Calculated properties

Formula & System & Functional & Remark & Result \\
\hline
free-standing (001) slab of polar orthorhombic (Pca21) Hf$_{0.5}$Zr$_{0.5}$O$_2$ with 6 cation layers & P ∥ c, alt. Hf/Zr planes, Cl⁻ ads. on (+) face, H⁺ ads. on (−) face, 1 each per 26 Å² & HSE06 on r2SCAN+rVV10 geometries & not checked against measurements; rough, as the bare film leaves this phase & HCl adsorption energy per pair of charges placed on the faces, relative to the clean slab (negative if exothermic) -0.694 eV \\
isolated slab with 6 metal-atom layers built from bulk P42/nmc HfO$_2$ in the (001) orientation & top and bottom surfaces each with 1 × (3 O removed, 2 N put in their place) per 25 Å² in-plane cell, indices in the 3.6 × 3.6 × 5.2 Å basis & HSE06 on r2SCAN+rVV10 geometries & not checked against measurements; the film left that phase as it relaxed, and what it became depends on the search; the bare film is only metastable & total energy change from the clean film per replacement of 3 O by 2 N, with NH$_3$ uptake and H$_2$O release (exothermic if negative) 4.665 eV \\
free-standing (101) slab of polar orthorhombic (Pca21) ZrO$_2$ with 6 cation layers & polar along c, 1×2 lateral cell, O²⁻ excess on the positive face and equal deficit on the negative face, each 1 per 74 Å² & r2SCAN on r2SCAN+rVV10 geometries & not checked against measurements; the bare film is only metastable & ΔE per added surface charge pair vs. the bare slab (ΔE < 0 is favorable) -1.054 eV \\